{"formula": "tetragonal Sc4CoCu3", "sg": "P4/mmm", "case": "ε_biax = -3.6% in the (001) plane, all other strains zero", "xc": "r2SCAN meta-GGA", "remark": "doubtful", "net magnetization [μB/atom]": 0.06}
{"formula": "monoclinic MgMn3Hg2Te6", "sg": "C2", "xc": "DFT (PBEsol)", "net magnetization [μB/atom]": 1.24}
{"formula": "orthorhombic ZnFeO2", "sg": "Pmmm", "xc": "AM05", "net magnetization [μB/atom]": 0.00}
{"formula": "MnCoCu2Te4", "sg": "P-42m", "xc": "r2SCAN meta-GGA", "net magnetization [μB/atom]": 0.00}
{"formula": "Fe2Au5Si", "sg": "Pbam", "xc": "HSE06 hybrid DFT", "remark": "not the ground state", "net magnetization [μB/atom]": 0.83}
{"formula": "TaMn2Ga", "sg": "Fm-3m", "xc": "DFT (PBEsol)", "net magnetization [μB/atom]": 0.49}
{"formula": "monoclinic Cr2TiTe2Se2", "sg": "Cm", "case": "[100] axis strained uniaxially by -0.5%", "xc": "r2SCAN meta-GGA", "net magnetization [μB/atom]": 1.12}
{"formula": "trigonal Fe3CoPdMn", "sg": "P3m1", "xc": "HISS", "net magnetization [μB/atom]": 2.46}
{"formula": "orthorhombic BaSr2FeO5", "sg": "Immm", "case": "↑↓↑↓ spin stacking of (001) planes", "xc": "WC", "remark": "doubtful", "net magnetization [μB/atom]": 0.00}
{"formula": "Hf3Co2Cu2", "sg": "I4/mmm", "case": "at 3 GPa", "xc": "r2SCAN meta-GGA", "remark": "doubtful: two programs disagree under PBEsol", "net magnetization [μB/atom]": 0.28}
{"formula": "Zn2Gd", "sg": "Fd-3m", "case": "+2% uniaxial strain along [110]", "xc": "DFT (PBEsol)", "net magnetization [μB/atom]": 0.00}
{"formula": "CoAu5", "sg": "C2/m", "xc": "DFT (PBEsol)", "net magnetization [μB/atom]": 0.29}